{"formula": "F-terminated m-HfO2(-111) (18.3 F nm⁻²)", "case": "C atom (bonded to H and 2 C; one of 4 alike) of intact adsorbed benzotriazole, coverage 0.76 per nm²", "xc": "r²SCAN ΔSCF on r²SCAN+rVV10 geometries", "remark": "not checked against measurements; the surface is metastable, as it has a lower form; a bond of the surface opens", "core-level C 1s binding-energy shift (relative to C bonded to H and 2 C in gaseous benzotriazole, a mean over 4 such atoms) [eV]": 1.08, "initial-state part of the C 1s shift (relative to C bonded to H and 2 C in gaseous benzotriazole, a mean over 4 such atoms) [eV]": 2.05, "final-state (screening) part of the C 1s shift (relative to C bonded to H and 2 C in gaseous benzotriazole, a mean over 4 such atoms) [eV]": -0.97}